First-principles data

PET-OMat-S (machine-learned potential) predicts that a neutral Al vacancy in Mn2AlSi (space group P4/mmm) (32-atom cell, from the pure elements) has a formation energy of 2.17 eV.
WC gives a neutral Al-on-In antisite in In2GaAl2N5 (space group I-4m2) (50-atom cell, from the pure elements) (remark: doubtful: it includes the strain energy of another functional's geometry) a formation energy of -3.14 eV.
r²SCAN+SOC gives a neutral C vacancy in Zr2AuC (space group P63/mmc) (32-atom cell, from the pure elements) (remark: doubtful: it includes the strain energy of another functional's geometry) a formation energy of 2.59 eV.
SevenNet-0 (machine-learned potential) gives a v_{Rh}⁰ center in intermetallic La4RhGa3 (space group Pmm2, orthorhombic) (32-atom supercell, referenced to the pure elements) a formation energy of 1.84 eV.
r²SCAN+D3(BJ) predicts that a neutral S vacancy (site 2 of 6) in TaWS3Se (space group Pm) (24-atom cell, from the pure elements) has a formation energy of 3.23 eV.
HSE06 hybrid DFT predicts that a v_{H}⁰ center in ferroelectric RbH2PO4 (32-atom supercell, referenced to the pure elements) (remark: doubtful: it includes the strain energy of another functional's geometry) has a formation energy of 3.37 eV.
r2SCAN meta-GGA gives a neutral Ru vacancy in Mo2RuNiSi2 (space group R3m) (24-atom cell, from the pure elements) a formation energy of 1.39 eV.
r2SCAN meta-GGA predicts that a v_{P}⁰ center (site 1 of 6) in Al1 In6 P6 Sb1 (space group R3m, rhombohedral) (42-atom supercell, referenced to the pure elements) (remark: doubtful) has a formation energy of 2.71 eV.